r²SCAN+rVV10 predicts that the band of the Ru-C stretch of CH bonded to two C and Ru (2 modes per cell) at the reacting site after the step O-H* + Ru(EtCp)(dmpd) → O-Ru(EtCp)* + Hdmpd (dmpd = 2,4-dimethylpentadienyl) on hydroxylated m-HfO2(-111) surface (OH coverage: 2.3 nm⁻² terminal, 2.3 nm⁻² bridging) (1.3 nm² surface cell) (remark: the product may have lower forms) has an average length of the bonds undergoing the stretching vibration of 2.131 Å, a longitudinal Cartesian force constant between the bonded atoms of 7.9 eV/Å² and a proportion of the band due to the named motion of 33 %.
transition-state theory on r²SCAN+rVV10 gives the reaction N-Ta(NMe2)4* + N2H4 → N-Ta(NMe2)3(NHNH2)* + HNMe2 (co-reactant's ligand exchange; following N-H* + Ta(NMe2)5 → N-Ta(NMe2)4* + HNMe2; the grafted Ta is bonded to one NH of the surface) on β-Si3N4(0001) with respective NH2 and NH surface densities of 6.0 and 6.0 nm⁻² (cell area 1.50 nm²) (remark: this method missed its lab check on barriers; a higher saddle may lie on the way) a log10 of the rate constant (s⁻¹) for reaction from the adsorbed state at 100 °C of -2.7, a log10 of the rate constant (s⁻¹) for reaction from the adsorbed state at 200 °C of 0.5, a log10 of the rate constant (s⁻¹) for reaction from the adsorbed state at 300 °C of 2.6 and a log10 of the rate constant (s⁻¹) for reaction from the adsorbed state at 400 °C of 4.1.
r²SCAN predicts that an ordered alloy with Si on 1 of 8 Ti sites in TiN (Fm-3m) (neutral Ti7SiN8 cell of symmetry Fm-3m, in tension along [100], other stresses relaxed) has a strain perpendicular to both the pulling direction and [010] at 13.8% axial extension of -2.0 %.
BEEF-vdW on rev-vdW-DF2 geometries predicts that an ordered monolayer of the phosphonic acid C2H7O3P (R-PO(OH)2 → RPO3H* + ½ H2, R = ethyl) on bare (110) surface of RuAl (remark: not checked against measurements; r2SCAN+rVV10's magnetism here may be an artefact; a small difference, which magnifies errors) has a reaction energy ΔEr per molecule inserted into the monolayer (from 3.19 to 3.99 molecules/nm², negative if downhill) of -1.2 eV.
r²SCAN+rVV10 gives Sn_5 cluster on the clean TaC(100) surface (before reaction with the surface) (remark: this method missed its lab check; a larger cell may hold a lower, longer shape) an energy of the heaped or upright form relative to the flat-lying form of 0.63 eV.
DD-PBE0 on HSE06 geometries gives a substitutional B impurity at the Si site neighboring a substitutional vanadium impurity at the Si site in 4H-SiC (4H polytype, charge -1, spin 1/2, on the hexagonal site of Si and the quasi-cubic site of Si, about C1 symmetry, nucleus: Si with 4 C at 1.87 to 1.90 Å, 3.2 Å from the atom with the most spin) (remark: the isotropic part lacks core polarization) a Si-29 contact hyperfine constant of -28.6 MHz and a ²⁹Si anisotropic hyperfine parameter b (with A∥ = a + 2b) of -1.82 MHz.
RPBE on r²SCAN+rVV10 geometries gives the short-circuited Mo(110)/Pca2_1-ZrO2(001)/Mo(110) heterostructure (8 cation planes thick, bcc Mo strained to fit the film, abrupt single-domain model, polarization counted from cubic fluorite, with 1/2 H added for each outermost cation at its top interface, polarized toward the top interface) (remark: not checked against measurements; includes any change in the interface's reconstruction) an energy change from the stoichiometric interface, relative to H2 at 0 K, uncorrected of -0.38 eV per H added.
r²SCAN on r²SCAN+rVV10 geometries predicts that a Si atom (bonded to O and 3 C) of intact adsorbed SiMe3(OMe) on bare cubic TaN(100), distorted (coverage 0.65 per nm²) (remark: the thin slab distorts; the surface is metastable, as it has a lower form; at best metastable, as a reacted form is lower) has an atoms-in-molecules (AIM) charge on Si in the ground state of 2.89 e.
HSE06 on r²SCAN geometries gives an O atom (bonded to 1 In and 2 Ga at 1.82 to 2.22 Å) in amorphous ternary oxide containing indium and gallium in a mole ratio of 1 to 2 (sample 6, generated by quenching, no defect introduced) (remark: such values missed their lab check; a learned potential made the glass) a ¹⁷O QCC (C_Q) of 5.21 MHz.
HISS predicts that Ga vacancy near the interface of coherently strained In0.5Ga0.5As on InP(001) (interface 1, 2.3 Å into In0.5Ga0.5As, 4×As coordination) (remark: one site in one model; a metastable level in HSE06; the defect moves or rebonds away from this site; the same calculation in HSE06 missed its lab check) has a +3/+2 trap level above the In0.5Ga0.5As valence band edge of 0.39 eV.
HISS gives H interstitial in an amorphous In-Si mixed oxide (In:Si = 5:1 by moles of metal) (remark: a learned potential made the glass; not checked against measurements; in r2SCAN it would probably ionise first at some sites) a SD over sites of the lowest one-hop barrier, H moving among the metal atoms, q = -1 of 0.27 eV.
r²SCAN+rVV10 gives the etch step Cl2(g) → Cl (held as an anion, near the surface but with no covalent bond to it) + Cl (on the site's neighbour Si), with the surface's Si-Si parted, and Si-H formed (the first reaction of Cl2 near the Si-Si chain bond of (*Si)(*SiH)2SiH) on H-terminated Si(110) (one H per surface Si atom) (cell area 1.25 nm²) a scissile Cl–Cl bond length in the transition-state geometry of 2.41 Å and a TS imag. freq. (lower limit) of 323 cm^-1.
r²SCAN on r²SCAN+rVV10 geometries predicts that one Ar atom in Ta3N5 glass (lowest-energy interstitial site of one cell, centre 2.13 Å from the nearest pristine host atom, shortest contact with the host Ar···N 2.63 Å) (remark: not checked against measurements; a learned potential made the glass) has an incorporation energy E_inc (free-gas reference, negative means bound) of 1.74 eV.
r²SCAN gives N on S's site next to a vacancy of S in 2H-MoS2 (P63/mmc) (2H polytype, at the measured lattice, charge 0, Cs but nearly C3v symmetry, local vibrational mode: the highest of 3) a harmonic frequency of 691 cm^-1 and a harmonic LVM frequency (defect nitrogen as ¹⁵N instead of ¹⁴N) of 670 cm^-1.
r²SCAN predicts that an In atom (bonded to 5 O at 2.09 to 2.18 Å) in amorphous In-Zn oxide (In:Zn = 2:1) (defect-free, quenched sample 5) (remark: such values missed their lab check, which had only other elements; a learned potential made the glass) has a ¹¹⁵In quadrupolar coupling constant C_Q of 156 MHz and an asymmetry parameter of the nuclear quadrupole interaction of 0.81.
RPBE//rev-vdW-DF2 predicts that TaF5* on TaSi2(10-12) (Si-terminated) with 13.8 H per nm² pre-adsorbed (supercell area of 1.53 nm²) (remark: the same calculation in rev-vdW-DF2 missed its lab check on clean surfaces) has an adsorption energy E_ads (negative = bound) of -0.01 eV.
DD-r²SCAN predicts that Se on O's site in β-Ga2O3 (C2/m) (on the O site with 4 Ga neighbours at a mean 2.01 Å, net spin 0 μB at charge +6 and 1 μB at charge +5) (remark: it has rearranged away from the named sites; one charge is never the lowest (negative U); an unsure charge correction; such values missed their lab check) has a Franck–Condon relaxation energy in charge state +6 after a vertical transition from charge state +5 of 2.37 eV, a Huang–Rhys factor S for relaxation in charge state +6 from the geometry of charge state +5 of 43, an energy of the effective phonon mode at charge +6, 1D configuration coordinate for the +6/+5 transition of 53 meV and an energy of the effective phonon mode at charge +5, 1D configuration coordinate for the +6/+5 transition of 32 meV.
LAK with a full core hole on r²SCAN geometries gives an O atom (neighbours In at 2.08 Å (which has 5 O), In at 2.20 Å (6 O), In at 2.22 Å (5 O), In at 2.34 Å (5 O); 2.47 Å from the defect) at an O vacancy (charge +2; the missing O was bonded to 3 In and 1 Zn; nearest metals In at 2.2 Å, In at 2.4 Å, Zn at 2.7 Å, In at 2.7 Å and Zn at 2.9 Å) in non-crystalline In–Ga–Zn oxide with [In]:[Ga]:[Zn] = 3:1:1 (remark: such values missed their lab check; a learned potential made the glass) a shift in the O K-edge absorption threshold with respect to the same atom without the defect of -0.18 eV and a shift of the intensity-weighted mean energy of the O K-edge absorption vs. the same atom with the defect absent of 0.02 eV.
rev-vdW-DF2 predicts that the reaction Zr(MeCp)(CH3)* → Zr(MeCp)* + CH3* on Al-terminated D023-ZrAl3(110) (remark: this method puts whole depositions too far uphill) has a reaction energy with each species adsorbed separately of -0.09 eV.
DD-PBE0 on HSE06 geometries predicts that a substitutional C impurity at the O site neighboring a substitutional La impurity at the Zr site in ZrHfO4 (Pc) (polar orthorhombic phase, Hf and Zr in alternate (001) planes, charge 0, spin 1/2, on the O site with 1 Hf and 2 Zr at a mean 2.11 Å, about C1 symmetry, nucleus: O with 2 Hf at 2.05 to 2.15 Å and 1 Zr at 2.14 Å, 2.86 Å from the atom with the most spin) has an a_iso(¹⁷O) of -9.61 MHz, a uniaxial hyperfine constant b of the oxygen-17 nucleus (A∥ = a + 2b) of -3.11 MHz, a nuclear quadrupole coupling constant of ¹⁷O of 2.11 MHz and a spin density integrated over the atom's Voronoi cell of 0.022 electrons.
HSE06 gives a substitutional Si impurity at the Zr site neighboring a substitutional Sr impurity at the Zr site in monoclinic ZrO2 (minimum-energy configuration at every charge state) (remark: not checked against measurements) a relaxation volume at charge -2, Fermi level at the top of the valence band of 18.1 Å^3, a relaxation volume ΔV_rel of the -2 charge state, Fermi energy at the conduction band edge of 19.2 Å^3, a biaxial strain coefficient of the formation energy ((001) plane, tensile strain positive) in charge state -2, Fermi energy at the valence-band maximum of -165 meV/% and a first derivative of the defect formation energy with respect to tensile strain, [100] uniaxial stress, q = -2, Fermi level pinned at the top of the valence band of -132 meV/%.
harmonic transition-state theory on rev-vdW-DF2 gives the surface reaction RuCl2(CO)3(ads) + AlH2(ads) → RuCl(CO)3(ads) + AlH2Cl(ads) on Ru(0001) (remark: this method missed its lab check on barriers; a ligand is bound by another atom than usual; the barrier may be too low, as DFT didn't follow the whole path) a base-10 logarithm of the per-site reverse rate constant in s⁻¹ at 300 °C and unit coverages of 1.2.
TASK gives an As vacancy with added H near the interface of Al2O3 on In0.5Ga0.5As(001) terminated by arsenic (top interface Al2O3/In0.5Ga0.5As(001) with As termination, no. 1, 1.1 Å on the In0.5Ga0.5As side) (remark: one site in one model; a metastable level in HSE06; the same calculation in HSE06 missed its lab check) a +2/+1 trap level above the In0.5Ga0.5As valence band edge of 0.59 eV.
ωB97X-D3(BJ) gives the abstraction reaction Al(C2H5)3 + O → Al(CH3CH)(C2H5)2 + OH in the gas phase a 298 K reaction entropy at 1 bar of 32.6 J/(mol K) and a ZPE contribution to the enthalpy of reaction of -10.7 kJ mol⁻¹.